| Compound | Case | Functional | Remark | Length of the breaking Ir-C bond in the transition state [Å] | abs(ν_imag) at the TS, rigid slab [cm-1] | net Bader charge of the adsorbate at the transition state [e] | ZPE(TS) − ZPE(reactant state) [eV] |
|---|---|---|---|---|---|---|---|
| reaction Ir(Me-amd)(CO)2* → Ir(Me-amd)(CO)* + CO* on Ir(111) precovered with 7.4 Si per nm² | 1.61 nm² cell, Me-amd: N,N'-dimethylacetamidinate | rev-vdW-DF2 | the barrier may be far too high, as the path may not begin at the reactant's lowest pose | 2.41 | 103 | -0.97 | -0.07 |